Calculated properties

Mo(110) on top of rock salt-structured BaO(110) / r²SCAN+rVV10 with HSE06 band edges / Schottky barrier to the conduction band 0.127 eV